Simulation summary

crystal, space group, case, functional, result
SnGe, R-3m, +2% biaxial strain in the (0001) plane, r²SCAN, strain component in the direction normal to (0001) -1.016 %
1T-SnSe2, P-3m1, +1% biaxial strain in the (0001) plane, vdW-DF, frequency of the lowest Γ-point optical mode (negative values denote imaginary frequencies) 115.9 cm^-1